| compound | symmetry | method | C$_{33}$ [GPa] | C$_{44}$ [GPa] | Poisson's ratio (Hill) |
|---|---|---|---|---|---|
| SnGeIn$_{2}$S$_{5}$ | R3m | rVV10 | 41.65 | 14.07 | 0.314 |